Simulation summary

the gas-phase abstraction ZrCl4 + SiH3 → ZrCl3 + SiH3Cl
functional: ωB97X-D3(BJ)
entropy change from separated reactants to the transition state on the doublet potential energy surface at 298 K and 1 bar: -128.9 J/(mol K)
ZPE contribution to ΔH‡ relative to the separated reactants on the doublet surface: 7.6 kJ mol⁻¹

protonolysis channel of the gas-phase IrF6 + HN(CH3)2 reaction leading to Ir(N(CH3)2)F5 + HF
functional: ωB97X-D3(BJ)
activation entropy at 298 K and 1 bar (from separated reactants, quartet path): -117.4 J/(mol K)
zero-point contribution to the activation enthalpy (from separated reactants, quartet path): -9.6 kJ/mol

the gas-phase abstraction MoO2Br2 + H → MoO2Br + HBr
functional: ωB97X-D3(BJ)
entropy change from separated reactants to the transition state on the doublet potential energy surface at 298 K and 1 bar: -92.8 J/(mol K)
ZPE contribution to ΔH‡ relative to the separated reactants on the doublet surface: 11.7 kJ mol⁻¹

the gas-phase reaction Hf(N(CH3)2)3Cp + SiH3OH → Hf(N(CH3)2)2(OSiH3)Cp + HN(CH3)2, second reactant: a molecular model of a lone silanol, in its smallest model; surface modeled: silica
functional: ωB97X-D3(BJ)
entropy of the singlet transition state relative to the separated reactants at 298 K and 1 bar: -202.9 J/(mol K)
ZPE(TS) − ΣZPE(isolated reactants) for the singlet path: 7.8 kJ mol⁻¹

ligand redistribution WO2Cl2(g) + Zn(C2H5)2(g) → WO2(C2H5)Cl(g) + Zn(C2H5)Cl(g)
functional: ωB97X-D3(BJ)
entropy of the singlet transition state relative to the separated reactants at 298 K and 1 bar: -186.8 J/(mol K)
ZPE(TS) − ΣZPE(isolated reactants) for the singlet path: 3.2 kJ mol⁻¹

gas-phase oxidative addition RhCp + H2O → RhHCp(OH)
functional: ωB97X-D3(BJ)
entropy of the singlet transition state relative to the separated reactants at 298 K and 1 bar: -140.9 J/(mol K)
ZPE(TS) − ΣZPE(isolated reactants) for the singlet path: -2.6 kJ mol⁻¹

oxidative addition Ir(CH2CHCH2)(CO)2(g) + SiH2Cl2(g) → Ir(CH2CHCH2)(SiH2Cl)Cl(CO)2(g)
functional: ωB97X-D3(BJ)
entropy of the singlet transition state relative to the separated reactants at 298 K and 1 bar: -186.5 J/(mol K)
ZPE(TS) − ΣZPE(isolated reactants) for the singlet path: 4.2 kJ mol⁻¹

gas-phase reaction Hf(CH3O)(MeCp)2(CH3) + SiH3NHSiH3 → Hf(N(SiH3)2)(MeCp)2(CH3) + CH3OH, second reactant: a molecular model of an imide bridge; surface modeled: silicon nitride
functional: ωB97X-D3(BJ)
entropy of the singlet transition state relative to the separated reactants at 298 K and 1 bar: -237.8 J/(mol K)
ZPE(TS) − ΣZPE(isolated reactants) for the singlet path: 3.0 kJ mol⁻¹

gas-phase oxidative addition Ir(MeCp) + NH3 → IrH(MeCp)(NH2)
functional: ωB97X-D3(BJ)
entropy of the singlet transition state relative to the separated reactants at 298 K and 1 bar: -163.5 J/(mol K)
ZPE(TS) − ΣZPE(isolated reactants) for the singlet path: -0.3 kJ mol⁻¹

the gas-phase abstraction WOF4 + H → WOF3 + HF
functional: ωB97X-D3(BJ)
entropy change from separated reactants to the transition state on the doublet potential energy surface at 298 K and 1 bar: -80.0 J/(mol K)
ZPE contribution to ΔH‡ relative to the separated reactants on the doublet surface: 4.2 kJ mol⁻¹

gas-phase reaction SiCl(CH3)3 + SiH3NHSiH3 → Si(CH3)3(N(SiH3)2) + HCl, second reactant: a molecular model of an imide bridge; surface modeled: silicon nitride
functional: ωB97X-D3(BJ)
entropy of the singlet transition state relative to the separated reactants at 298 K and 1 bar: -200.3 J/(mol K)
ZPE(TS) − ΣZPE(isolated reactants) for the singlet path: 10.0 kJ mol⁻¹

the gas-phase reaction HfCp2Cl2 + cyclo[NHSiH2NHSiH2] → Hf(NHSiH2NHSiH2Cl)Cp2Cl, second reactant: a molecular model of a silazane ring of two Si; surface modeled: silicon nitride
functional: ωB97X-D3(BJ)
remark: a structure keeps a stray imaginary mode
entropy of the singlet transition state relative to the separated reactants at 298 K and 1 bar: -208.0 J/(mol K)
ZPE(TS) − ΣZPE(isolated reactants) for the singlet path: 10.1 kJ mol⁻¹

the gas-phase abstraction Ga(C2H5)3 + H → Ga(CH3CH)(C2H5)2 + H2
functional: ωB97X-D3(BJ)
entropy change from separated reactants to the transition state on the doublet potential energy surface at 298 K and 1 bar: -84.7 J/(mol K)
ZPE contribution to ΔH‡ relative to the separated reactants on the doublet surface: -6.2 kJ mol⁻¹

gas-phase reaction Hf(CH3)2Cp2 + cyclo[NHSiH2NHSiH2] → Hf(cyclo[NSiH2NHSiH2])(CH3)Cp2 + CH4, second reactant: a molecular model of a silazane ring of two Si; surface modeled: silicon nitride
functional: ωB97X-D3(BJ)
remark: a structure keeps a stray imaginary mode
entropy of the singlet transition state relative to the separated reactants at 298 K and 1 bar: -204.1 J/(mol K)
ZPE(TS) − ΣZPE(isolated reactants) for the singlet path: 2.2 kJ mol⁻¹

gas-phase reaction Ru(EtCp)(dmpd) + Si(OH)(NH2)3 → Ru(OSi(NH2)3)(EtCp) + Hdmpd, second reactant: a molecular model of a silanol on nitride; surface modeled: silicon nitride; Hdmpd: 2,4-dimethyl-1,3-pentadiene, dmpd: 2,4-dimethylpentadienyl
functional: ωB97X-D3(BJ)
entropy of the singlet transition state relative to the separated reactants at 298 K and 1 bar: -198.8 J/(mol K)
ZPE(TS) − ΣZPE(isolated reactants) for the singlet path: -10.1 kJ mol⁻¹

gas-phase abstraction Ru(cymene)(tmm) + H → Ru(cyclo[C(CH(CH2)(CH3))CHCHC(CH3)CHCH])(tmm) + H2, cymene: p-cymene, tmm: trimethylenemethane
functional: ωB97X-D3(BJ)
entropy change from separated reactants to the transition state on the doublet potential energy surface at 298 K and 1 bar: -96.4 J/(mol K)
ZPE contribution to ΔH‡ relative to the separated reactants on the doublet surface: -6.6 kJ mol⁻¹